Simulation summary

crystal & symmetry & system & theory & remark & result \\
\hline
ordered In$_{0.25}$Al$_{0.75}$P & No. 215 & Ir on the Al site (Ir$_{Al}$), ordered alloy, elemental reference states for all atomic chemical potentials & HSE06 & a hybrid suits this metal reservoir poorly; not checked against measurements & defect formation energy at the valence band maximum (q = -2) 6.29 eV \\
h-boron nitride & No. 194 & Be on the B site neighboring C on the B site (Be$_{B}$–C$_{B}$), at the measured lattice, charge 0, atom: Be with 3 N at 1.53 to 1.59 Å, part of the defect & r²SCAN ΔSCF & such values missed their lab check, which had only other elements; functionals differ on Be's initial-state shifts & Be 1s BE shift due to initial-state effects, relative to the Be-on-B defect at q = -1 1.44 eV; final-state screening term in ΔE$_{B}$(Be 1s) relative to Be_B(q = -1) 0.00 eV \\
In-Ga-Zn oxide (amorphous, 2:1:3 metal atomic ratio) & - & O atom (bonded to 2 In and 2 Zn; to 3 In and 1 Zn without the defect; 3.51 Å from the defect) at interstitial H (charge -1; as a hydroxyl; nearest metals Zn at 2.5 Å, Zn at 2.6 Å, In at 2.8 Å, Ga at 3.0 Å and In at 3.2 Å) & LAK on r²SCAN geometries & such values missed their lab check; a learned potential made the glass; it may ionize in a larger cell; metals trap two of the electrons, and in HSE06 such forms are almost never as stable as charge +1; includes a lasting rearrangement of the glass & ¹⁷O QCC (C_Q) -2.11 MHz \\
bare W(110) & - & C atom (bonded to H and 2 C, and to 2 W of the surface) of intact adsorbed benzaldehyde, coverage 0.88 per nm² & r²SCAN ΔSCF on r²SCAN+rVV10 geometries & not checked against measurements & core-level C 1s binding-energy shift (relative to C bonded to H and 2 C in gaseous benzaldehyde, 1.39 and 1.39 Å from its heavy neighbours, after adding the adsorbate-free surface's work function) -1.24 eV; initial-state part of the C 1s shift (relative to C bonded to H and 2 C in gaseous benzaldehyde, 1.39 and 1.39 Å from its heavy neighbours, after adding the adsorbate-free surface's work function) 1.65 eV; final-state (screening) part of the C 1s shift (relative to C bonded to H and 2 C in gaseous benzaldehyde, 1.39 and 1.39 Å from its heavy neighbours, after adding the adsorbate-free surface's work function) -2.89 eV \\